Calculated properties

* elementary step CH3CH* → CH3* + CH* on Si-terminated RhSi(011) in the MnP structure (b < a < c setting): harmonic transition-state theory on RPBE//rev-vdW-DF2 log10 of the forward rate constant in s⁻¹ (200 °C) -8.0, log10 of the forward rate constant in s⁻¹ (300 °C) -4.3, log10 of the forward rate constant in s⁻¹ (400 °C) -1.7, log10 of the backward rate constant in s⁻¹ (300 °C, per site at unit coverages) -3.3
* cyclo[CH(O)CHCHCHCH]_ads → Cp_ads + O_ads on the (111) facet of Ni: harmonic transition-state theory on r2SCAN+rVV10//rev-vdW-DF2 (remark: the same calculation in rev-vdW-DF2 missed its lab check on barriers) log10 of the forward rate constant in s⁻¹ (200 °C) 8.8, log10 of the forward rate constant in s⁻¹ (300 °C) 9.6, log10 of the forward rate constant in s⁻¹ (400 °C) 10.2, log10 of the backward rate constant in s⁻¹ (300 °C, per site at unit coverages) -0.6
* H* + RuHF4* → H2* + RuF4* on Al-terminated RuAl(100): harmonic transition-state theory on r2SCAN+rVV10//rev-vdW-DF2 (remark: the same calculation in rev-vdW-DF2 missed its lab check on barriers) log10 of the forward rate constant in s⁻¹ (200 °C, per site at unit coverages) -4.3, log10 of the forward rate constant in s⁻¹ (300 °C, per site at unit coverages) -1.3, log10 of the forward rate constant in s⁻¹ (400 °C, per site at unit coverages) 0.8, log10 of the backward rate constant in s⁻¹ (300 °C, per site at unit coverages) -4.6
* CH3CO* → CH2CO* + H* on Ir(111) precovered with 7.8 CO/nm², slab cell with a surface area of 1.03 nm²: harmonic transition-state theory on rev-vdW-DF2 (remark: this method missed its lab check on clean surfaces' barriers; the layer rearranges into a higher form than its reference, and a lower one may exist) log10 of the forward rate constant in s⁻¹ (200 °C) 0.0, log10 of the forward rate constant in s⁻¹ (300 °C) 2.1, log10 of the forward rate constant in s⁻¹ (400 °C) 3.7, log10 of the backward rate constant in s⁻¹ (300 °C, per site at unit coverages) 6.7
* CH2CHC* → CHCHC* + H* on Rh(111): harmonic transition-state theory on r2SCAN+rVV10//rev-vdW-DF2 (remark: the same calculation in rev-vdW-DF2 missed its lab check on barriers; the slab's lower magnetic state isn't used) log10 of the forward rate constant in s⁻¹ (200 °C) 9.1, log10 of the forward rate constant in s⁻¹ (300 °C) 9.8, log10 of the forward rate constant in s⁻¹ (400 °C) 10.3, log10 of the backward rate constant in s⁻¹ (300 °C, per site at unit coverages) 8.0
* CH3CH(CH3)NC(CH3)NC(CH3)CH3* dissociation to CH3CH(CH3)NC(CH3)NC(CH2)CH3* + H* on Ni-terminated δ-Ni2Si(100) (cell axes ordered b < a < c): harmonic transition-state theory on optB88-vdW//rev-vdW-DF2 (remark: the same calculation in rev-vdW-DF2 missed its lab check on barriers) log10 of the forward rate constant in s⁻¹ (200 °C) 6.8, log10 of the forward rate constant in s⁻¹ (300 °C) 7.8, log10 of the forward rate constant in s⁻¹ (400 °C) 8.5, log10 of the backward rate constant in s⁻¹ (300 °C, per site at unit coverages) 7.3, log10 of the reaction probability per collision from the gas (300 °C) 0.0
* the reaction Al(CH3)2Br* → Al(CH3)Br* + CH3* on Al-terminated Al3Ta(110): harmonic transition-state theory on RPBE//rev-vdW-DF2 (remark: no saddle was found on the path) log10 of the forward rate constant in s⁻¹ (200 °C) 13.0, log10 of the forward rate constant in s⁻¹ (300 °C) 13.1, log10 of the forward rate constant in s⁻¹ (400 °C) 13.1, log10 of the backward rate constant in s⁻¹ (300 °C, per site at unit coverages) 12.3, log10 of the reaction probability per collision from the gas (300 °C) -0.2
* the reaction Ti(CH3)* → Ti(CH2)* + H* on Si-terminated TiSi(210) (axes b < c < a): harmonic transition-state theory on r2SCAN+rVV10//rev-vdW-DF2 (remark: the same calculation in rev-vdW-DF2 missed its lab check on barriers) log10 of the forward rate constant in s⁻¹ (200 °C) 1.7, log10 of the forward rate constant in s⁻¹ (300 °C) 3.7, log10 of the forward rate constant in s⁻¹ (400 °C) 5.1, log10 of the backward rate constant in s⁻¹ (300 °C, per site at unit coverages) 6.9
* the reaction TaCpN* → TaN* + (Cp)* on N-terminated ε-TaN(10-11): harmonic transition-state theory on optB88-vdW//rev-vdW-DF2 (remark: the same calculation in rev-vdW-DF2 missed its lab check on barriers) log10 of the forward rate constant in s⁻¹ (200 °C) -13.1, log10 of the forward rate constant in s⁻¹ (300 °C) -8.8, log10 of the forward rate constant in s⁻¹ (400 °C) -5.7, log10 of the backward rate constant in s⁻¹ (300 °C, per site at unit coverages) -2.2
* CH2NH2* → CH2* + NH2* on Al/Sc-terminated Al3Sc(111): harmonic transition-state theory on RPBE//rev-vdW-DF2 log10 of the forward rate constant in s⁻¹ (200 °C) 1.1, log10 of the forward rate constant in s⁻¹ (300 °C) 3.2, log10 of the forward rate constant in s⁻¹ (400 °C) 4.7, log10 of the backward rate constant in s⁻¹ (300 °C, per site at unit coverages) -5.4
* dissociation of adsorbed OH into adsorbed H and O on Si-terminated NbSi2(10-12): harmonic transition-state theory on optB88-vdW//rev-vdW-DF2 (remark: the same calculation in rev-vdW-DF2 missed its lab check on barriers) log10 of the forward rate constant in s⁻¹ (200 °C) 5.2, log10 of the forward rate constant in s⁻¹ (300 °C) 6.6, log10 of the forward rate constant in s⁻¹ (400 °C) 7.5
* surface step SiF2I(ads) → SiFI(ads) + F(ads) on CsCl-structured RuSi(110) with mixed Ru/Si termination: harmonic transition-state theory on rev-vdW-DF2 (remark: this method missed its lab check on barriers) log10 of the forward rate constant in s⁻¹ (200 °C) 0.1, log10 of the forward rate constant in s⁻¹ (300 °C) 2.3, log10 of the forward rate constant in s⁻¹ (400 °C) 3.8, log10 of the backward rate constant in s⁻¹ (300 °C, per site at unit coverages) 11.2